Calculations on a (001) film of TiTaSn (about 7 Å thick, with Al for the outermost Sn) with r2SCAN yield a near-Fermi-level density of states (DOS, window half-width ≈ 0.2 eV) of 1.367 states/eV per atom.
Calculations on a (110) slab of Zr₄WZn₃ intermetallic (P4/mmm) (7.1 Å thin film) with HSEsol yield a near-Fermi-level density of states (DOS, window half-width ≈ 0.2 eV) of 0.835 states/eV per atom.
With PBEsol, we obtain for a (010) slab of nickel aluminum phosphide Ni₂AlP (P2₁/c) (10.9 Å thin film) a near-Fermi-level density of states (DOS, window half-width ≈ 0.2 eV) of 0.434 states/eV per atom.
With BEEF-vdW, we obtain for a (110) slab of Sc₅CoAg₄ intermetallic (P4/mmm) (4.6 Å thin film) a near-Fermi-level density of states (DOS, window half-width ≈ 0.2 eV) of 1.113 states/eV per atom and a maximum atom-resolved spin moment of 0.002 Bohr magnetons.